(210)-oriented Nb₅Te₄ surface (space group I4/m, No. 87) by DFT (r2SCAN) (remark: perhaps lowered by a distortion) → surface energy 0.4 J/m²
La6Pb3N2 (space group I4/mmm), (001) surface by DFT (r2SCAN) → surface energy 0.4 J/m²
(112)-oriented TmPt₃Si₂ surface (space group Imma, No. 74) by DFT (r2SCAN) → surface energy 1.0 J/m²
(110)-oriented andalusite-type Al₂GeO₅ surface by DFT (r2SCAN) → surface energy 0.8 J/m²